Computed values

Task: estimate the rVV10 result for a 2D sheet of TaSn2S4Se2 in C2/m (2 layers thick) (remark: doubtful: the cells may differ in a second way, such as a distortion that only some of them made, so their differences needn't come from the stated change).
Answer: cleavage energy 0.4 J/m2

Q: What does DFT-PBEsol give for a (100)-oriented LaRhPdGa2 surface in P4/nmm (film thickness 4.3 Å)?
A: The work function is 2.9 eV.

Task: estimate the DFT-HSE06 result for KAs2 in C2/m.
Answer: calculated widest gap near the Fermi level 1.060 eV and calculated gap between filled and empty levels 1.060 eV

When NiBi (P63/mmc) is measured, the formation enthalpy is -7.8 kJ/mol.
Task: estimate the DFT (LDA) result for NiBi in Cmcm (remark: doubtful: it includes the strain energy of another functional's geometry).
Answer: formation energy 0.0 eV/atom

Q: What does DFT-PBEsol give for Ag4GeSb3Te8 in R-3m?
A: The bulk modulus is 63 GPa.

Q: What does MS2 give for KCuSiC in P4mm?
A: The mean electron effective mass is 0.40 m_e.

Task: estimate the DFT-PBEsol result for the point defect B_C (next to 6 Hf) in Hf2Ti3Al2C3 in R3m (1-in-12 replacement).
Answer: substitution energy 1.6 eV

Task: estimate the DFT-r2SCAN result for the point defect Fe_Ta in C15 TaCr2 (1-in-8 replacement).
Answer: lattice constant a 6.863 Å, mean distance from the doped site to its 16 nearest neighbours 2.849 Å and change in volume per atom -1.322 %

Q: What does DFT-r2SCAN give for the point defect Cl_O in Ba2IrZnO6 in Fm-3m (1-in-18 replacement) (remark: not the ground state)?
A: The lattice constant a is 8.199 Å, the mean distance from the doped site to its 2 nearest neighbours is 2.356 Å and the change in volume per atom is 3.864 %.

Q: What does rVV10 give for the point defect Bi_Sn (next to 1 S and 5 Se) in VSnS2Se2 in Pm (with 12.5% bismuth) (remark: doubtful: the cells may differ in a second way, such as a distortion that only some of them made, so their differences needn't come from the stated change)?
A: The density of states within about 0.4 eV of the Fermi level is 0.493 states/eV per atom, the spin polarisation near the Fermi level is 34.75 %, the net spin moment of the cell is 5.224 μB and the largest spin moment on one atom is 1.122 μB.

Q: What does DFT-HSE06 give for the point defect Mg_Ca (site 2 of 2) in two-layer pseudowollastonite (CaSiO3) in C2/c (1-in-6 replacement)?
A: The calculated widest gap near the Fermi level is 6.367 eV and the calculated gap between filled and empty levels is 6.367 eV.

Q: What does r2SCAN+SOC give for the (010) surface of Sr2AgGa in Amm2 (9.1 Å film) (remark: doubtful)?
A: The density of states within about 0.2 eV of the Fermi level is 0.736 states/eV per atom.

Task: estimate the DFT-HSE06 result for a (001)-oriented NbMn4P2 surface in P4_2/mnm (film thickness 5.4 Å) (remark: doubtful: it includes the strain energy of another functional's geometry).
Answer: surface energy 2.9 J/m2

Q: What does DFT-r2SCAN give for Zn substituting for Co (site 4 of 4) in Co8Ge5Si3 in R3 (1 in 16)?
A: The lattice constant a is 6.387 Å, the lattice constant c is 15.81 Å, the mean distance from the doped site to its 13 nearest neighbours is 2.613 Å and the change in volume per atom is 1.740 %.

Q: What does DFT-r2SCAN give for a neutral Se vacancy (next to 6 Sn) in InSn3Se4 in P4/mmm (32-atom cell, from the pure elements)?
A: The formation energy is 2.2 eV.

Q: What does HSE06@PBE give for a (100)-oriented AlGa2N3 surface in Cmc2_1 (film thickness 14.2 Å)?
A: The electron affinity is 3.2 eV.

Task: estimate the r2SCAN+D3(BJ) result for CaMgV4O10 in Amm2.
Answer: volume 13 Å³/atom

Task: estimate the DFT-r2SCAN result for the point defect v_Rh⁰ in Ru5Rh in C2/m (Rh-rich environment, 36 atoms per supercell).
Answer: formation energy 2.5 eV

Q: What does DFT-HSE06 give for a (010)-oriented Ti3MoSi4 surface in Cmc2_1 (film thickness 9.9 Å)?
A: The calculated band gap is 0.0 eV.

Task: estimate the r2SCAN+D3(BJ)-ATM result for V substituting for Sr in scheelite-type SrMoO4 in I41/a (1 in 8).
Answer: net spin moment of the cell 3 μB and largest spin moment on one atom 2.305 μB

Task: estimate the r2SCAN+rVV10 result for a vanadium-on-Ta substitution (site 2 of 2) in Ta2NbWS8 in P3m1 (1-in-6 replacement).
Answer: density of states within about 0.4 eV of the Fermi level 0.398 states/eV per atom, spin polarisation near the Fermi level -6.27 %, net spin moment of the cell 2.876 μB and largest spin moment on one atom 1.605 μB

Q: What does DFT-r2SCAN give for Ba4SeTe3 in Cmmm (remark: doubtful)?
A: The mean electron effective mass is 0.39 m_e.

Q: What does DFT-PBEsol give for K4InBr5 in I4/m?
A: The bulk modulus is 17 GPa.

Task: estimate the rVV10 result for Pt substituting for Ta in TaS2 in R-3m (1 in 8).
Answer: density of states within about 0.4 eV of the Fermi level 0.504 states/eV per atom

Q: What does DFT (LDA) give for a (100)-oriented B5As3Sb2 surface in C2 (film thickness 11.7 Å)?
A: The calculated band gap is 0.3 eV.

Q: What does PET-MAD-S 1.6 (machine-learned potential) give for Zr4NbN4 in I4/m?
A: The volume is 13 Å³/atom.

Q: What does DFT-HSE06 give for a (001)-oriented IrAsTe surface in P2_13 (film thickness 15.4 Å)?
A: The electron affinity is 4.4 eV.

Q: What does AM05 give for the (11-20) surface of Pt3Cu in R-3m (5.4 Å film) (remark: doubtful: it includes the strain energy of another functional's geometry)?
A: The surface energy is 2.5 J/m2.

Q: What does DFT-HSE06 give for the (010) surface of Sc3FeC4 in Immm (10.8 Å film) (remark: doubtful)?
A: The work function is 4.0 eV.

Task: estimate the r2SCAN+rVV10 result for the point defect Y_Zr in K2Li2ZrTe4 in C2 (1-in-4 replacement) (remark: doubtful: it includes the strain energy of another functional's geometry).
Answer: substitution energy 0.2 eV

Task: estimate the r2SCAN+rVV10 result for VSi2 in P3_212.
Answer: density of states within about 0.4 eV of the Fermi level 0.441 states/eV per atom

Q: What does r2SCAN+SOC give for BaAuP in P-3m1?
A: The density of states within about 0.4 eV of the Fermi level is 0.127 states/eV per atom.